Computed values

With r2SCAN meta-GGA, we obtain for MgZnO2 (Pmc2₁) with 3.12% Mo on the Mg site, 6.6×10²⁰ Mo atoms/cm³ (ordered alloy, periodic array of neutral dopants, at the undoped r2SCAN lattice, a competing form, site symmetry m) (remark: not checked against measurements) an energy relative to the favoured configuration with site symmetry 1 of 0.24 eV, an average bond length around Mo of 2.099 Å, a min. NN distance of Mo of 2.045 Å, a largest first-shell Mo–neighbor separation of 2.252 Å, a deviation of the molybdenum position from the ideal site of 0.31 Å and a net magnetic moment per dopant of 3.54 μ_B.